Simulation summary

We ran r2SCAN meta-GGA on Sr₃CuGa₃ (C2/m) and found that its mean Bader basin volume V_Bader of Sr is 22.1 Å3, its mean Bader basin volume V_Bader of Cu is 22.6 Å3 and its mean Bader basin volume V_Bader of Ga is 33.8 Å3.
When Ti₄RhIn₃ (P4/mmm) is calculated with r2SCAN meta-GGA, the mean Bader basin volume V_Bader of Ti is 12.8 Å3, the mean Bader basin volume V_Bader of Rh is 20.9 Å3 and the mean Bader basin volume V_Bader of In is 24.0 Å3.
We ran r2SCAN meta-GGA on W3CoB4 (Pmm2) and found that its mean Bader basin volume V_Bader of W is 12.6 Å3, its mean Bader basin volume V_Bader of Co is 9.4 Å3 and its mean Bader basin volume V_Bader of B is 7.7 Å3.
We ran r2SCAN meta-GGA on Zn4Ga4Al3 (P-1) and found that its mean Bader basin volume V_Bader of Zn is 16.9 Å3, its mean Bader basin volume V_Bader of Ga is 18.4 Å3 and its mean Bader basin volume V_Bader of Al is 13.4 Å3.
We ran r2SCAN meta-GGA on SrCoGa₂ (Cmcm) and found that its mean Bader basin volume V_Bader of Sr is 20.1 Å3, its mean Bader basin volume V_Bader of Co is 17.2 Å3 and its mean Bader basin volume V_Bader of Ga is 22.5 Å3.
We ran r2SCAN+rVV10 on UO₂(SeO₃) (P2₁/m) and found that its mean Bader basin volume V_Bader of U is 14.5 Å3, its mean Bader basin volume V_Bader of Se is 15.6 Å3 and its mean Bader basin volume V_Bader of O is 14.7 Å3.
We ran r2SCAN meta-GGA on Al2C (P-3m1) and found that its mean Bader basin volume V_Bader of Al is 9.2 Å3 and its mean Bader basin volume V_Bader of C is 18.4 Å3.
We ran r2SCAN meta-GGA on CuNbF₆ (Fm3̄m) and found that its mean Bader basin volume V_Bader of Cu is 11.5 Å3, its mean Bader basin volume V_Bader of Nb is 8.8 Å3 and its mean Bader basin volume V_Bader of F is 16.0 Å3.
When BaCaPt2Sn2 (P-3m1) is calculated with r2SCAN meta-GGA, the mean Bader basin volume V_Bader of Ba is 28.9 Å3, the mean Bader basin volume V_Bader of Ca is 12.4 Å3, the mean Bader basin volume V_Bader of Pt is 30.8 Å3 and the mean Bader basin volume V_Bader of Sn is 26.0 Å3.
When Ca2Pd4AlSi3 (P-4m2) is calculated with r2SCAN meta-GGA, the mean Bader basin volume V_Bader of Ca is 13.3 Å3, the mean Bader basin volume V_Bader of Pd is 23.1 Å3, the mean Bader basin volume V_Bader of Al is 8.6 Å3 and the mean Bader basin volume V_Bader of Si is 16.5 Å3.
We ran r2SCAN meta-GGA on CuAl₂ (I4/mmm) and found that its mean Bader basin volume V_Bader of Cu is 16.8 Å3 and its mean Bader basin volume V_Bader of Al is 12.9 Å3.
We ran r2SCAN+rVV10 on Al2Si2O5(OH)4 (Cc) and found that its mean Bader basin volume V_Bader of Al is 3.2 Å3, its mean Bader basin volume V_Bader of H is 2.4 Å3, its mean Bader basin volume V_Bader of Si is 2.7 Å3 and its mean Bader basin volume V_Bader of O is 15.4 Å3.
When EuHf(PO₄)₂ (C2/m) is calculated with r2SCAN meta-GGA, the mean Bader basin volume V_Bader of Eu is 19.7 Å3, the mean Bader basin volume V_Bader of Hf is 9.9 Å3, the mean Bader basin volume V_Bader of P is 2.8 Å3 and the mean Bader basin volume V_Bader of O is 16.1 Å3.
When Ba₃MgW₂O₉ (C2) is calculated with r2SCAN+U, the mean Bader basin volume V_Bader of Ba is 21.1 Å3, the mean Bader basin volume V_Bader of Mg is 4.7 Å3, the mean Bader basin volume V_Bader of W is 9.6 Å3 and the mean Bader basin volume V_Bader of O is 12.8 Å3.
We ran r2SCAN meta-GGA on Ti₂Ta₂C₃ (C2/m) and found that its mean Bader basin volume V_Bader of Ti is 10.1 Å3, its mean Bader basin volume V_Bader of Ta is 13.7 Å3 and its mean Bader basin volume V_Bader of C is 12.3 Å3.
We ran r2SCAN+U on Ba₂ScWO₆ (R3̄m) and found that its mean Bader basin volume V_Bader of Ba is 21.4 Å3, its mean Bader basin volume V_Bader of Sc is 8.3 Å3, its mean Bader basin volume V_Bader of W is 9.4 Å3 and its mean Bader basin volume V_Bader of O is 12.9 Å3.
When CaCoF₅ (Cm) is calculated with r2SCAN+U, the mean Bader basin volume V_Bader of Ca is 12.6 Å3, the mean Bader basin volume V_Bader of Co is 7.2 Å3 and the mean Bader basin volume V_Bader of F is 14.4 Å3.
When BaPdZnIn (R3m) is calculated with r2SCAN meta-GGA, the mean Bader basin volume V_Bader of Ba is 31.2 Å3, the mean Bader basin volume V_Bader of Pd is 26.5 Å3, the mean Bader basin volume V_Bader of Zn is 19.4 Å3 and the mean Bader basin volume V_Bader of In is 30.6 Å3.
When Pb₂V₂O₇ (P2₁/c) is calculated with r2SCAN meta-GGA, the mean Bader basin volume V_Bader of Pb is 21.1 Å3, the mean Bader basin volume V_Bader of V is 7.6 Å3 and the mean Bader basin volume V_Bader of O is 15.4 Å3.
When Ba2Fe2O5 (Imma) is calculated with r2SCAN+U, the mean Bader basin volume V_Bader of Ba is 22.5 Å3, the mean Bader basin volume V_Bader of Fe is 9.4 Å3 and the mean Bader basin volume V_Bader of O is 13.7 Å3.
We ran r2SCAN meta-GGA on YCoSn (P-62m) and found that its mean Bader basin volume V_Bader of Y is 15.8 Å3, its mean Bader basin volume V_Bader of Co is 19.5 Å3 and its mean Bader basin volume V_Bader of Sn is 25.3 Å3.
When Ti₂WP₂ (P4/mbm) is calculated with r2SCAN meta-GGA, the mean Bader basin volume V_Bader of Ti is 9.4 Å3, the mean Bader basin volume V_Bader of W is 18.0 Å3 and the mean Bader basin volume V_Bader of P is 16.8 Å3.
When BaLaAu₂Zn₂ (P3̄m1) is calculated with r2SCAN meta-GGA, the mean Bader basin volume V_Bader of Ba is 28.8 Å3, the mean Bader basin volume V_Bader of La is 22.1 Å3, the mean Bader basin volume V_Bader of Au is 31.4 Å3 and the mean Bader basin volume V_Bader of Zn is 20.2 Å3.
When Cs2NaHgCl5 (Cmc21) is calculated with r2SCAN+rVV10, the mean Bader basin volume V_Bader of Cs is 37.5 Å3, the mean Bader basin volume V_Bader of Na is 9.8 Å3, the mean Bader basin volume V_Bader of Hg is 21.3 Å3 and the mean Bader basin volume V_Bader of Cl is 34.8 Å3.
We ran r2SCAN meta-GGA on Hf3Ga3Al (Cmcm) and found that its mean Bader basin volume V_Bader of Hf is 16.2 Å3, its mean Bader basin volume V_Bader of Ga is 21.7 Å3 and its mean Bader basin volume V_Bader of Al is 11.9 Å3.
When Ag₄BrCl₂F (Pmn2₁) is calculated with r2SCAN+rVV10, the mean Bader basin volume V_Bader of Ag is 19.8 Å3, the mean Bader basin volume V_Bader of Br is 29.3 Å3, the mean Bader basin volume V_Bader of Cl is 22.8 Å3 and the mean Bader basin volume V_Bader of F is 13.7 Å3.
When LiMn2O4 (C2/m) is calculated with r2SCAN+U, the mean Bader basin volume V_Bader of Li is 3.2 Å3, the mean Bader basin volume V_Bader of Mn is 7.3 Å3 and the mean Bader basin volume V_Bader of O is 13.2 Å3.
We ran r2SCAN+rVV10 on Cs₃NaNp₃S₈ (R3̄m) and found that its mean Bader basin volume V_Bader of Cs is 37.3 Å3, its mean Bader basin volume V_Bader of Na is 9.1 Å3, its mean Bader basin volume V_Bader of Np is 19.4 Å3 and its mean Bader basin volume V_Bader of S is 33.1 Å3.
When KFeIrP₂ (I4̄m2) is calculated with r2SCAN meta-GGA, the mean Bader basin volume V_Bader of K is 20.3 Å3, the mean Bader basin volume V_Bader of Fe is 11.6 Å3, the mean Bader basin volume V_Bader of Ir is 20.7 Å3 and the mean Bader basin volume V_Bader of P is 23.0 Å3.
When LaV₂Ir₂ (I4/mmm) is calculated with r2SCAN meta-GGA, the mean Bader basin volume V_Bader of La is 20.9 Å3, the mean Bader basin volume V_Bader of V is 11.0 Å3 and the mean Bader basin volume V_Bader of Ir is 26.0 Å3.
When LaYAu₂ (P4/mmm) is calculated with r2SCAN meta-GGA, the mean Bader basin volume V_Bader of La is 21.6 Å3, the mean Bader basin volume V_Bader of Y is 16.6 Å3 and the mean Bader basin volume V_Bader of Au is 30.8 Å3.
When BaZn2 (Imma) is calculated with r2SCAN meta-GGA, the mean Bader basin volume V_Bader of Ba is 28.3 Å3 and the mean Bader basin volume V_Bader of Zn is 24.5 Å3.